DFT results

Measurements on TiS2 (P-3m1) find a density of 3.22 g/cm³ (approximate). titanium(IV) sulfide (TiS2) [P-3m1, trigonal] was studied in LDA, where its density equals 3.59 g/cm³ and its states at Fermi level equals 0.21 per eV per atom.